formula & space group & system & functional & result \\
\hline
orthorhombic ordered Ta0.25Nb0.75N & Fmm2, orthorhombic & - & GGA-PBEsol & volume 10.6 Å^3/atom \\
rhombohedral ordered Cd0.6Zn0.4S0.8Se0.2 & R3m, rhombohedral & - & GGA-PBE & formation energy -0.65 eV atom⁻¹ \\
trigonal Na2AgI3 & P-3m1, trigonal & - & GGA-PBEsol & electron effective mass m* 0.23 mₑ \\
cubic ordered Si0.5Sn0.5 & Fm-3m, cubic & -0.75% biaxial strain in the (001) plane & GGA-PBE & density of states N(E) averaged over approximately EF ± 0.2 eV 0.537 states/eV per atom; mean magnitude of the group velocity on the Fermi surface 12.65 10⁵ m/s; energy difference ΔE with respect to the unstrained lattice 1.637 meV per atom; average of the two in-plane principal stresses (tension taken as positive) -1.534 GPa \\